Computed values

When Cs2Ga2Br5Cl (P1) is calculated with DFT-LDA (remark: doubtful: it includes the strain energy of another functional's geometry), the ΔH_mix relative to CsGaCl3 (P-1) and CsGaBr3 (P-1) is 0.844 meV per atom.